First-principles data

vdW-DF-cx gives the (100) face of KMgSb (P4/nmm) (d_slab = 4.8 Å) a calculated electronic band gap of 1.45 eV.